First-principles data

1. NaBiO3 in R3c, started as R3c: GW (G₀W₀@PBEsol) calculated smallest valence-to-conduction band gap at the same k-point 1.241 eV
2. Ge2C3 in R3m: rev-vdW-DF2 cell volume per atom 11 Å3/atom
3. WReSe4, sheet: GGA-PBEsol E_vac − E_F 4.3 eV
4. NbWSe3Te in P3m1, #156: rev-vdW-DF2 cell volume per atom 22 Å3/atom
5. Pd4AuAgSn4 in Pm, #6: LDA electronic DOS in a window of about ±0.2 eV centered on the Fermi energy 0.343 states/eV per atom
6. MgFeAu in Amm2, at 5 GPa: GGA-PBE DOS at the Fermi level 0.696 states/eV per atom, spin polarization near the Fermi level -52.73 %, largest local spin magnetic moment μ_spin 2.621 Bohr magnetons
7. InAlO3 in P6_3/mmc, #194, biaxial ε_∥ = -1%, (10-10) plane: GGA-PBE cell parameter along the c axis 11.90 Å, mass density 5.669 g/cm3, mean distance to the closest neighbouring atom 1.946 Å, shortest center-to-vertex distance in the Al coordination polyhedron 1.884 Å, longest Al–X distance (X = first-shell neighbor) 1.905 Å, strain component in the direction normal to (10-10) 0.954 %
8. SnMgO2 in P2_1/m, #11, biaxial ε_∥ = -1%, (001) plane: PBE+D3(BJ) average electron effective mass 0.62 mₑ
9. SnGeS2Se2 in Pm, +2.4% uniaxial strain along [001]: r2SCAN+D3(BJ) cell volume per atom 23 Å3/atom
10. GeS in Pnma, #62, in the SnS lattice: HSE06@PBE calculated electronic band gap 2.1 eV; vs experiment: unstrained GeS (phase not stated): band gap 1.65 eV (indirect, bulk)
11. RuCo2PdSi8 in P2/m, #10: GGA-PBEsol cell volume per atom 14 Å3/atom
12. cubic Li3Bi in Fm-3m: PET-MAD-S 1.6 (machine-learned potential) ΔH_f -0.6 eV per atom; vs experiment: formation enthalpy -232.3 kJ/mol, or -0.6019 eV/atom
13. W3ReS2Se6 in Pm, #6, biaxial ε_∥ = +0.5%, (001) plane: PBE+D3(BJ) calculated electronic band gap 0.0 eV
14. Sn3SeTe2 in C2/m, +1.6% uniaxial strain along [010]: r²SCAN cell parameter a 7.629 Å, b lattice parameter 13.50 Å, cell parameter along the c axis 7.634 Å, mass density 6.207 g/cm3, mean distance to the closest neighbouring atom 3.072 Å, shortest center-to-vertex distance in the Sn coordination polyhedron 3.017 Å
15. Mg2Pb in Fm-3m, #225: GGA-PBEsol mass density 5.330 g/cm3, mean distance to the closest neighbouring atom 2.958 Å, cell parameter a 6.831 Å, average distance from the Pb site to its 8 nearest neighbors 2.958 Å; vs experiment: density 5.1 g/cm³ (antifluorite), a = 6.836 Å (antifluorite, 298 K)
16. rock-salt LaAs in Fm-3m, +1% uniaxial strain along [110]: optB88-vdW E(ε) − E(0) 0.849 meV per atom, longitudinal stress in uniaxial tension (+) or compression (−) 0.913 GPa